First-principles data

An O atom (bonded to 1 In, 2 Ga and 1 Zn; 3.94 Å from the defect) at interstitial H (charge -1; as H on metal; nearest metals Ga at 1.9 Å, In at 1.9 Å, Ga at 3.2 Å, Ga at 3.2 Å and Ga at 3.4 Å) in InGaZnO4 in the amorphous phase was studied in HSE06 on r2SCAN geometries (remark: such values missed their lab check; a learned potential made the glass; usually not the lowest form at this charge; includes a lasting rearrangement of the glass), where its quadrupole coupling C_Q of ¹⁷O equals 3.11 MHz. Within r2SCAN meta-GGA, an O atom (bonded to 2 In and 2 Ga; 3.54 Å from the defect) at an O vacancy (charge 0; the missing O was bonded to 3 In and 1 Ga; nearest metals Ga at 1.8 Å, In at 1.8 Å, In at 2.2 Å, In at 2.5 Å and Ga at 3.3 Å) in amorphous In-Ga oxide (In:Ga = 1:1) (remark: such values missed their lab check; a learned potential made the glass) is found to have a quadrupole coupling C_Q of ¹⁷O of 3.59 MHz and a field-gradient asymmetry η of 0.51.